When tetragonal B2BaGa2 [I4/mmm] is calculated with MS2 (remark: doubtful: it includes the strain energy of another functional's geometry), the ΔE_f is 0.30 eV per atom.
When Cd6S3SeTe2 [P3m1] (+1% biaxial strain in the (11-20) plane) is calculated with DFT (LDA), the strain-induced change in total energy is 1.165 meV atom⁻¹ and the avg. in-plane stress (+ = tension) is 0.740 GPa.
When wurtzite GaAs [P63mc] (+2.4% uniaxial strain along [11-20]) is calculated with DFT-PBEsol, the strain-induced change in total energy is 4.412 meV atom⁻¹ and the uniaxial stress (tension positive) is 2.571 GPa.
When tetragonal AgCl6Rb2Sc [P4/mmm] is calculated with DFT-PBE, the calculated VBM–CBM gap is 1.67 eV.
We ran DFT-PBE on rhombohedral Pb7S6Se [R3m] and found that its atomic volume is 35.9 A^3/atom.
We ran DFT-PBE on BaSc2HfO6 [P4/mmm] and found that its ΔE_f is -2.85 eV per atom.
Measurements on unstrained CaSe (Fm-3m) find a static permittivity of 7.8. We ran DFT-PBE on cubic CaSe [Fm-3m] (at the lattice parameters of CaS) and found that its ε(0) is 10.5.
When trigonal CoNiRuSi6 [P3m1] is calculated with PET-OMat-S (machine-learned potential), the stiffness matrix element C44 is 47.49 GPa.
We ran PET-OMat-S (machine-learned potential) on tetragonal B8C4LaNd [I4/mmm] (remark: not the ground state) and found that its atomic volume is 9.4 A^3/atom.
When unstrained Fe0.5Ni0.5 (alloy, Fm-3m) is measured, the ordered moment is 2.6 μB (for Fe, neutron diffraction and magnetometry). We ran LAK on L10 NiFe [P4/mmm] (+1.5% uniaxial strain along [001], other dimensions held) and found that its DOS within ~0.2 eV of E_F is 0.607 states/eV per atom, its average electron speed at the Fermi level is 5.049 10⁵ m/s, its DOS spin polarization near E_F is -57.90 % and its maximum atom-resolved spin moment is 3.038 μB.
We ran revPBE+D3(BJ) on cubic AgCs2I6Lu [Fm-3m] (applied [110]–[001] shear of +0.75%) and found that its strain-induced change in total energy is -0.035 meV atom⁻¹ and its shearing stress (τ) is 0.014 GPa.
We ran PET-OMat-S (machine-learned potential) on orthorhombic RuS4Ti [Cmmm] (pressurized to 10 GPa) and found that its atomic volume is 17.2 A^3/atom.
Experiment gives Mg3As2 (phase not stated) a formation enthalpy of -0.77 eV/atom (298 K). We ran DFT-r2SCAN on beta-Mg3As2 [P-3m1] and found that its ΔE_f is -0.77 eV per atom.
When a two-dimensional structure of OPb (+1% equibiaxial in-plane strain) is calculated with DFT-r2SCAN, the strain-induced change in total energy is 1.330 meV atom⁻¹ and the mean in-plane 2D stress (positive = tensile) is 0.625 N/m.
When orthorhombic Ni2P2Sn [Cmcm] is calculated with DFT-PBE, the lattice parameter along the a axis is 3.323 Å, the lattice constant b is 11.07 Å and the unit cell dimension c is 9.109 Å.
We ran DFT-r2SCAN on InGa3Al4N8 [Cm] and found that its calculated VBM–CBM gap is 2.57 eV.
We ran PBE0@PBE on a two-dimensional structure of GeS and found that its calculated minimum vertical band gap is 3.165 eV.
We ran DFT-PBE on tetragonal Ge4Si3Sn [P-4m2] (ε = +1.6% along [001], all other strain components zero) (remark: without LO-TO splitting) and found that its ω_max(Γ) is 376 cm⁻¹.
When PtF2 [P42/mnm] is calculated with MACE-MPA-0 (machine-learned potential) (remark: doubtful: it relaxed to a cell whose proportions differ from the given one's by over 8%), the atomic volume is 14.9 A^3/atom.
We ran DFT-PBEsol on Ta4CN [P31m] and found that its ΔE_f is -0.86 eV per atom.
We ran DFT-PBE on SrFe2SnO6 [P4/mmm] and found that its density ρ is 6.040 g/cm3, its average nearest-neighbour interatomic distance is 2.080 Å, its lattice parameter along the a axis is 3.844 Å, its unit cell dimension c is 7.702 Å and its mean bond length between the Sr site and its 12 nearest neighbours is 2.734 Å.
We ran PBE+D3(BJ) on triclinic BiSbSeTe2 [P1] (remark: doubtful: it relaxed to a cell whose proportions differ from the given one's by over 8%) and found that its atomic volume is 30.9 A^3/atom.
When hexagonal AlGaIn2O6 [P-6m2] (ε = +2.25% along [0001], all other strain components zero) is calculated with DFT-PBEsol, the strain-induced change in total energy is 4.462 meV atom⁻¹ and the uniaxial stress (tension positive) is 6.141 GPa.
We ran DFT (LDA) on trigonal N2VW [P3m1] and found that its lattice parameter along the a axis is 2.971 Å, its unit cell dimension c is 5.674 Å, its density ρ is 10.06 g/cm3, its average nearest-neighbour interatomic distance is 1.872 Å, its minimum distance from W to its nearest neighbors is 1.955 Å and its longest W bond length in the first coordination shell is 2.077 Å.